Simulation summary

* 180° domain wall on (10$\bar{1}$0) in R3c LiTaO$_3$, ferroelectric X wall, ε$_1$ = ε$_2$ = -2% (axis 3 polar): HSE06 on r²SCAN+rVV10 geometries (remark: not checked against measurements; the cell's two walls differ) σ$_{DW}$ 93.7 mJ/m², domain-wall sideways-motion barrier per unit area (entire wall advancing one step) 14.8 mJ/m²
* the 180° domain wall on (31-40) in wurtzite CdS, an IDB* with a kink every 3½ cells, whose step moves those kinks, at -3% biaxial strain across the polar axis: LDA on r²SCAN+rVV10 geometries (remark: not checked against measurements) σ$_{DW}$ 168.3 mJ/m², domain-wall sideways-motion barrier per unit area (entire wall advancing one step) 73.0 mJ/m²
* w-ZnO with a 180° domain wall on (10$\bar{1}$0), zigzag polarity-inversion boundary (IDB*), -4% strain along both axes perpendicular to the polar axis: LDA on r²SCAN+rVV10 geometries (remark: not checked against measurements) σ$_{DW}$ 241.6 mJ/m², domain-wall sideways-motion barrier per unit area (entire wall advancing one step) 439.9 mJ/m²
* the 180° domain wall on (100) in polar orthorhombic (Pca21) ZrO2, with the tetragonal pattern kept and the polar layers in register, at -2% biaxial strain across the polar axis: HSE06 on r²SCAN+rVV10 geometries (remark: not checked against measurements) σ$_{DW}$ 208.1 mJ/m², domain-wall migration barrier for a one-step shift of the whole wall, with O staying in its cation tetrahedron 53.2 mJ/m²
* 180° domain wall of (010) orientation in HfO$_2$ in its polar orthorhombic Pca2_1 structure, with the tetragonal pattern reversed and the polar layers shifted by half a cell: r²SCAN+rVV10 (remark: not checked against measurements; the cell's two walls differ; a lower form on the path isn't counted) σ$_{DW}$ 373.5 mJ/m², domain-wall migration barrier for a one-step shift of the whole wall, with O staying in its cation tetrahedron 306.4 mJ/m²
* w-GaP with a 180° domain wall on (31$\bar{4}$0), IDB*-type boundary kinked every 3½ cells, advancing by displacement of its kinks: LDA on r²SCAN+rVV10 geometries (remark: not checked against measurements) σ$_{DW}$ 288.8 mJ/m², domain-wall sideways-motion barrier per unit area (entire wall advancing one step) 143.3 mJ/m²
* 180° domain wall of (010) orientation in Hf$_{0.125}$Zr$_{0.875}$O$_2$ in its polar orthorhombic Pca2_1 structure, tetragonal component switched, polar layers matched across the boundary, locally orthorhombic Pbca, one sample of random alloy disorder on 168 sites: r²SCAN+rVV10 (remark: not checked against measurements) σ$_{DW}$ -25 mJ/m², mean barrier for the wall to move one step, held flat (with oxygen staying in its cation tetrahedron) 540 mJ/m²
* w-MgTe with a 180° domain wall on (11$\bar{2}$0), polarity boundary, armchair orientation: PBEsol (remark: not checked against measurements) σ$_{DW}$ 75.9 mJ/m², domain-wall sideways-motion barrier per unit area (entire wall advancing one step) 78.9 mJ/m², ΔP between the adjacent domains 87.2 μC/cm²
* w-GaN with a 180° domain wall on (11$\bar{2}$0), armchair inversion domain wall, biaxial strain of -2% normal to the polar axis: r²SCAN+rVV10 (remark: not checked against measurements) σ$_{DW}$ 450 mJ/m², domain-wall sideways-motion barrier per unit area (entire wall advancing one step) 373.5 mJ/m², zero-barrier field for rigid domain-wall motion at 0 K 30 MV/cm, ΔP between the adjacent domains 285.3 μC/cm²
* the 180° domain wall on (10-10) in wurtzite MgS, the zigzag inversion boundary IDB*, at +3% biaxial strain across the polar axis: HSE06 on r²SCAN+rVV10 geometries (remark: not checked against measurements) σ$_{DW}$ 58.1 mJ/m², domain-wall sideways-motion barrier per unit area (entire wall advancing one step) 120.3 mJ/m²
* w-Al$_{0.630}$Sc$_{0.370}$N with a 180° domain wall on (10$\bar{1}$0), inversion boundary IDB* with zigzag structure, one sample of random alloy disorder on 216 sites: LDA on r²SCAN+rVV10 geometries (remark: not checked against measurements) σ$_{DW}$ 154 mJ/m², mean energy barrier for one-step propagation of a planar domain wall 293 mJ/m²
* w-Al$_{0.833}$Sc$_{0.167}$N with a 180° domain wall on (21$\bar{3}$0), IDB* wall with one kink per 2.5 unit cells, moving by kink propagation, one random alloy configuration with 216 sites: r²SCAN+rVV10 (remark: not checked against measurements) σ$_{DW}$ 241 mJ/m²
* w-Ga$_{0.917}$In$_{0.083}$N with a 180° domain wall on (10$\bar{1}$0), inversion boundary IDB* with zigzag structure, one sample of random alloy disorder on 216 sites: LDA on r²SCAN+rVV10 geometries (remark: not checked against measurements) σ$_{DW}$ 324 mJ/m², mean energy barrier for one-step propagation of a planar domain wall 582 mJ/m²
* 180° domain wall of (100) orientation in Hf$_{0.5}$Zr$_{0.5}$O$_2$ in its polar orthorhombic Pca2_1 structure, with the tetragonal pattern kept and the polar layers shifted by half a cell, cations ordered in planes that alternate along c: r²SCAN (remark: not checked against measurements) σ$_{DW}$ 374.8 mJ/m², domain-wall migration barrier for a one-step shift of the whole wall, with O staying in its cation tetrahedron 4.2 mJ/m², ΔP across the domain wall with O confined to its cation tetrahedron 103.7 μC/cm²
* the 180° domain wall on (11-20) in wurtzite BeO, the armchair inversion boundary, at -2% biaxial strain across the polar axis: LDA on r²SCAN+rVV10 geometries (remark: not checked against measurements) σ$_{DW}$ 315.3 mJ/m², domain-wall sideways-motion barrier per unit area (entire wall advancing one step) 352.2 mJ/m²